compound & space group & system & method & remark & result \\
\hline
RuSi$_{2}$ & P6/mmm & - & PBE & - & density of states within about 0.2 eV of the Fermi level 0.582 states/eV per atom; energy relative to the fluorite structure 482.0 meV/atom \\
nickel monoantimonide (NiSb) & Fm$\bar{3}$m & - & PBEsol & - & density of states within about 0.2 eV of the Fermi level 0.628 states/eV per atom; mean Fermi velocity 8.830 10⁵ m/s; energy relative to the P63/mmc structure 293.5 meV/atom \\
CdSnSe2 & P4mm & - & LAK & doubtful & density of states within about 0.2 eV of the Fermi level 0.087 states/eV per atom \\
NbW$_{2}$ & I4/mmm & - & PBEsol & - & density of states within about 0.2 eV of the Fermi level 0.414 states/eV per atom \\
Pt$_{3}$NiGeSi$_{3}$ & Pm & at 16 GPa & optB88-vdW & - & density of states within about 0.2 eV of the Fermi level 0.268 states/eV per atom \\
LiPdCd$_{2}$ & Fm$\bar{3}$m & at 5 GPa & SCAN & - & density of states within about 0.2 eV of the Fermi level 0.297 states/eV per atom; mean Fermi velocity 11.64 10⁵ m/s \\
SrTl & Pm-3m & - & r²SCAN & - & density of states within about 0.2 eV of the Fermi level 0.520 states/eV per atom; mean Fermi velocity 8.770 10⁵ m/s \\
cobalt monoboride (CoB) & Pnma & under uniaxial strain of +2% in the [100] direction & PBE & doubtful & density of states within about 0.2 eV of the Fermi level 0.231 states/eV per atom \\
WTiO4 & P-4m2 & - & PBE & - & density of states within about 0.2 eV of the Fermi level 1.085 states/eV per atom; spin polarisation near the Fermi level 33.01 %; largest spin moment on one atom 0.341 μB \\
blue gold (AuIn$_{2}$) & - & - & PBE & - & density of states within about 0.2 eV of the Fermi level 0.354 states/eV per atom; mean Fermi velocity 11.50 10⁵ m/s; shear modulus (Hill average) 18.34 GPa; Young's modulus (Hill average) 49.51 GPa; elastic constant C11 76.36 GPa; elastic constant C12 44.24 GPa \\
Zn3SSeTe & P3m1 & - & r²SCAN & - & density of states within about 0.2 eV of the Fermi level 0.187 states/eV per atom \\
ScMoGa$_{2}$ & Pmm2 & - & PBEsol & - & density of states within about 0.2 eV of the Fermi level 0.705 states/eV per atom; mean Fermi velocity 3.147 10⁵ m/s \\
ZrTaC$_{2}$ & R$\bar{3}$m & shear strain of +3% between the [1$\bar{1}$00] and [0001] directions & PBEsol & - & density of states within about 0.2 eV of the Fermi level 0.274 states/eV per atom; mean Fermi velocity 7.405 10⁵ m/s \\
Ti$_{3}$Mo$_{3}$Si$_{4}$ & Amm2 & - & PBEsol & - & density of states within about 0.2 eV of the Fermi level 0.753 states/eV per atom \\
Ru2AsS & Pmm2 & at 5 GPa & PBEsol+SOC & - & density of states within about 0.2 eV of the Fermi level 0.512 states/eV per atom; mean Fermi velocity 3.681 10⁵ m/s \\
BC8 germanium & - & at 4 GPa & LDA & - & density of states within about 0.2 eV of the Fermi level 0.189 states/eV per atom \\